{"compound": "O2 adsorbed on Si/Ti-terminated C54-TiSi2(131) (axes a < b < c)", "method": "r2SCAN+rVV10//rev-vdW-DF2", "remark": "the same calculation in rev-vdW-DF2 missed its lab check on binding energies; some starts fell apart, so it may be short-lived", "Gibbs adsorption energy within the harmonic approximation at 200 °C and 10 Pa [eV]": -1.90, "Gibbs adsorption energy within the harmonic approximation at 300 °C and 10 Pa [eV]": -1.65, "Gibbs adsorption energy within the harmonic approximation at 400 °C and 10 Pa [eV]": -1.41}
{"compound": "InAs(110) clean surface", "system": "reaction Sb (adatom) + As (top layer) → Sb (top layer) + As (adatom) (an adatom's exchange into the top layer), surface supercell of 1.57 nm²", "method": "r2SCAN+rVV10", "lower bound on the imaginary frequency of the transition state [1/cm]": 71}
{"compound": "pristine (101) facet of anatase TiO2", "system": "surface Ti atom (bonded to 5 O and H; 0.9 Å below the adsorbate-free surface's top heavy atom) beside intact adsorbed trisilylamine, 0.86 nm⁻² coverage", "method": "r2SCAN+rVV10", "remark": "at best metastable, as a reacted form is lower", "smallest bonded Ti–O distance [Å]": 1.79, "maximum bond distance r_max(Ti–O) [Å]": 2.03, "d(Ti–H) [Å]": 2.20}
{"compound": "cubic ZnSe (zinc selenide)", "space_group": "No. 216", "system": "In substituting for Zn at the Zn core of a 30° Shockley partial, Burgers vector 1/6⟨112⟩, line along ⟨110⟩, glide plane (111), core structure: glide set, unreconstructed, one defect per 16.0 Å of line", "method": "r2SCAN", "remark": "not checked against measurements; includes the potential of a charged line, which depends on the cell", "+1/-1 charge-state transition energy at the dislocation core, referenced to the bulk valence band edge [eV]": 0.80}
{"compound": "orthorhombic PdSi (palladium monosilicide)", "space_group": "No. 62", "system": "free-standing wire, 0.43 nm across and running along [001],, 6 atoms per unit cell, composition Pd3Si3, T = 300 K, transport along the wire axis", "method": "PBEsol on rescaled r2SCAN geometries", "remark": "not checked against measurements; partly reconstructed from the ideal cut; gapped, so only thermal carriers conduct and the value is very unsure", "ballistic conductance Gb [G₀]": 0.000, "specific ballistic conductance Gb/A [×10¹⁵ S/m²]": 0.000, "ballistic conductance per unit area normalised by its bulk value": 0.000, "ratio of electrical conductivity to that of the bulk for a common constant relaxation time": 0.000}
{"compound": "SiH2Cl2 adsorbed on chlorinated α-Al2O3(0001), with 5.1 terminal Cl and 5.1 bridging OH per nm²", "system": "coverage 0.73 per nm², intact", "method": "ωB97M-V//r2SCAN+rVV10", "remark": "not checked against measurements", "E_ads (negative for stable adsorption) [eV]": -0.22}
{"compound": "amorphous In-Ga oxide (In:Ga = 3:1)", "system": "O atom (neighbours Ga at 1.85 Å (which has 4 O), In at 2.14 Å (5 O), In at 2.18 Å (5 O); 2.61 Å from the defect) at an O vacancy (charge 0; the missing O was bonded to 3 In and 1 Ga; nearest metals In at 1.5 Å, In at 2.4 Å, Ga at 2.5 Å, In at 2.6 Å and In at 2.8 Å)", "method": "r2SCAN ΔSCF", "remark": "not checked against measurements; a learned potential made the glass; it may ionize in a larger cell; includes a lasting rearrangement of the glass", "O 1s XPS binding energy shift vs. the mean over O atoms in the defect-free film [eV]": 0.10}
{"compound": "monoclinic HfO2", "space_group": "P21/c", "system": "F on O's site next to Mg on Hf's site, charge 0, spin 1/2, on the O site with 3 Hf at a mean 2.08 Å, about C1 symmetry, nucleus: Hf with 7 O at 2.03 to 2.22 Å, 2.17 Å from the atom with the most spin", "method": "r2SCAN on HSE06 geometries", "remark": "this charge is never the stable one", "net unpaired spin inside the atomic Voronoi polyhedron [electrons]": -0.013}
{"compound": "cassiterite (tin dioxide)", "system": "nitrogen incorporated on the oxygen sublattice, spin state with total moment 1 μB for defect charge +4 and 2 μB for defect charge +3, metastable form of the defect at charge +4", "method": "r2SCAN", "remark": "it has rearranged away from the named sites; the same atoms are lower as another defect; one charge is never the lowest (negative U); one vibration describes it poorly; one charge would lose its carrier to a band; from an extrapolated curve; such barriers missed their lab check, and real ones can be far lower", "classical electron capture barrier at charge +4 from the configuration coordinate diagram [eV]": 0.32, "electron capture barrier from Marcus theory (initial charge state +4) [eV]": 0.10, "classical h⁺ capture barrier (CCD curve crossing, q_initial = +3) [eV]": 1.06, "Marcus barrier for valence-band hole capture by the +3 charge state [eV]": 0.86}
{"compound": "cubic diamond (carbon)", "system": "pair made of a substitutional magnesium atom and a substitutional tin atom, charge +2, spin 1, about C3v symmetry, nucleus: C with 4 C at 1.53 to 1.55 Å, 2.37 Å from the atom with the most spin, mean of 3 alike", "method": "r2SCAN on HSE06 geometries", "remark": "probably depends on the cell's size; in a test radical the isotropic part was over 25% off the all-electron value", "isotropic HFCC for ¹³C [MHz]": 5.73, "¹³C anisotropic hyperfine parameter b (A∥ = a + 2b) [MHz]": 1.60}
{"compound": "single Re atom on S-deficient freestanding monolayer 1H-WS2, two neighbouring S atoms removed from the top surface", "method": "rev-vdW-DF2 on r2SCAN+rVV10 geometries", "remark": "the same calculation in r2SCAN+rVV10 missed its lab check", "Eb at the lowest-energy site, relative to the free atom (positive = bound) [eV]": 4.80, "relative energy of the permeation transition state (reference: isolated atom) [eV]": -1.40, "relative energy of the deepest site (zero: adatom on pristine sheet) [eV]": -3.45, "energy relative to an adatom on the pristine sheet at the transition state for passing through [eV]": -0.05}
{"compound": "amorphous InGaZn4O7 capped with amorphous Al2O3", "system": "O atom (bonded to 3 Zn at 1.90 to 2.04 Å and 1 Sn at 2.09 Å; bonded to the added Sn; 6.2 Å into the amorphous InGaZn4O7 from the other interface) at Sn on Zn's site with added H (charge +3; 6.2 Å into the amorphous InGaZn4O7 from the interface) in a stack", "method": "r2SCAN ΔSCF on HSE06 geometries", "remark": "atoms' shifts narrowly missed their lab check; one small model of the interface; includes a wider rearrangement of the stack", "O 1s core-level shift with respect to the mean binding energy in the interior of a-InGaZn4O7 without the defect [eV]": 1.40}
{"compound": "individual Si atom on a defect-free, free-standing trigonal prismatic (1H) WSe2 monolayer", "method": "r2SCAN+rVV10", "remark": "not checked against measurements", "further energy gain over its best ordinary site (at a site where it displaces an atom of the sheet, at coarser settings) [eV]": 1.41}
{"compound": "α-quartz SiO2(0001) with 9.7 geminal silanols per nm²", "system": "etch step (*O)SiF3 + PF3(g) → *OPF2 + SiF4(g) (PF3 breaking the last Si-O back bond; once the site has reacted with 1 HF), 1.44 nm² cell", "method": "rev-vdW-DF2//r2SCAN+rVV10", "remark": "not checked against measurements", "reactant adsorption energy (negative if bound) [eV]": -0.16, "E(separated products) − E(separated reactants) [eV]": 0.34, "reaction energy from separated reactants to separated products at the most favorable site found [eV]": 0.06, "ΔE (separated reactants → adsorbed products) [eV]": 0.10}
{"compound": "CH2 on the Al/Cu-terminated η2-CuAl(001) surface, with a the longest and b the shortest cell axis", "method": "rev-vdW-DF2", "shortest interfacial C–Al bond, adsorbate C to surface Al [Å]": 2.03, "maximum C–H bond distance in the adsorbate [Å]": 1.11}
{"compound": "Sc-substituted polar orthorhombic ZrO2 with Sc on 6.25% of cation sites, having compensating vacancies on 1.56% and uncompensated vacancies on 3.12% of its O sites", "system": "zero external stress, single Zr30Sc2O61 SQS cell, concerted ferroelectric switching by O migration across the cation layers via Pbcm", "method": "r2SCAN+rVV10", "remark": "this method missed its lab check; real films switch at far lower fields", "intrinsic coercive field from max. dE/dP along the path, forward switching [MV/cm]": 13.3, "theoretical intrinsic coercivity from the steepest slope of the polarization-reversal path, backward [MV/cm]": 12.7}
{"compound": "elementary step MoO2F2* → MoOF2* + O* on F-covered Mo(110) with 10.7 preadsorbed F atoms per nm²", "system": "A = 1.12 nm²", "method": "harmonic transition-state theory on r2SCAN+rVV10//rev-vdW-DF2", "remark": "the same calculation in rev-vdW-DF2 missed its lab check on clean surfaces' barriers; the layer rearranges into a higher form than its reference, and a lower one may exist; the layer has a lower arrangement that the search missed; only an estimate, as no saddle converged; may be too fast, as any rise to the separated fragments isn't counted", "log10 kf(200 °C) in s⁻¹": 10.1, "log10 kf(300 °C) in s⁻¹": 10.5, "log10 kf(400 °C) in s⁻¹": 10.9}
{"compound": "hydroxylated wurtzite ZnO(10-10), with 3.0 terminal OH, 3.0 bridging OH and 3.0 H2O per nm²", "system": "reaction O-H* + Zr(NMe2)4 → O-Zr(NMe2)3* + HNMe2 (first ligand exchange), 1.34 nm² cell", "method": "rev-vdW-DF2//r2SCAN+rVV10", "remark": "r2SCAN+rVV10 missed its lab check on barriers; a barrierless path may exist; a higher saddle may lie on the way; a lower path may exist; the saddle covers only a later part of the step", "energy barrier measured from the start of the path [eV]": 0.22, "ETS − E(separated reactants) [eV]": -1.13, "overall activation energy, largest rise from any state to a later one, with desorption included [eV]": 0.22}
{"compound": "F-modified H-Si(110) (originally one H on each top Si, 7.2 F/nm² in place of H)", "system": "recoil ejection of F from the surface, F atom 0.03 Å below the topmost atom, with 1 F-Si bond to the surface, recoil along the outward surface normal, 1.25 nm² cell, 0 K", "method": "r2SCAN molecular dynamics", "remark": "this method missed its lab check on differences between elements' cohesive energies; from the kinematics of one elastic head-on hit from behind, so not a sputtering threshold", "lowest helium-ion bombardment energy capable of producing the threshold recoil [eV]": 12.3, "lowest neon-ion bombardment energy capable of producing the threshold recoil [eV]": 7.10, "lowest argon-ion bombardment energy capable of producing the threshold recoil [eV]": 8.12, "lowest krypton-ion bombardment energy capable of producing the threshold recoil [eV]": 11.8, "lowest xenon-ion bombardment energy capable of producing the threshold recoil [eV]": 16.1, "minimum incident electron energy to transfer the threshold recoil energy [keV]": 58.2}
{"compound": "reaction RhCp(CO)2* → RhCp(CO)* + CO* on Rh(211) precovered with 11.2 H per nm²", "system": "A = 1.78 nm²", "method": "harmonic transition-state theory on RPBE//rev-vdW-DF2", "remark": "may be too fast, as any rise to the separated fragments isn't counted", "log10 γ (reaction probability per gas-phase collision with the surface, no blocking by the layer, 300 °C)": 0.0}
{"compound": "amorphous In-Ga-Zn oxide (In:Ga:Zn = 5:1:6)", "system": "Zn atom (bonded to 4 O; 2.78 Å from the defect) at an O vacancy (charge +2; the missing O was bonded to 1 In and 2 Zn; nearest metals In at 2.2 Å, Zn at 2.7 Å, Zn at 2.8 Å, Zn at 2.8 Å and Zn at 3.0 Å)", "method": "HSE06 on r2SCAN geometries", "remark": "such values missed their lab check; a learned potential made the glass; includes a lasting rearrangement of the glass", "electric quadrupole interaction constant C_Q(⁶⁷Zn) [MHz]": -45.4}
{"compound": "AlN (aluminum nitride)", "system": "pair made of silicon incorporated on the aluminum sublattice and titanium incorporated on the aluminum sublattice, C1-symmetric defect with net charge 0", "method": "PBEsol at r2SCAN's lattice", "mean Si–N distance (defect Si to 3 N neighbours) [Å]": 1.763}
{"compound": "4H-silicon carbide", "space_group": "No. 186", "system": "arsenic incorporated on the carbon sublattice, 4H host, defect with net charge +1 on the hexagonal carbon lattice site", "method": "r2SCAN + T-matrix", "remark": "not checked against measurements; the defect's scattering is probably a little low; a charged defect's resonance can depend on the cell's size", "lowest resonant phonon-scattering frequency, sharp or broad, from the scattering phase shifts [THz]": 5.6}
{"compound": "monoclinic As2Se3 (arsenic triselenide)", "space_group": "No. 12", "system": "nickel at an interstitial site, best-case growth conditions for incorporation, μ_Ni = -0.79 eV with the elemental standard state as zero", "method": "r2SCAN+rVV10 with HSE06 band edges", "remark": "a lower state may be missing; not checked against measurements", "E_f(q = +2, EF = E_VBM) [eV]": 0.37}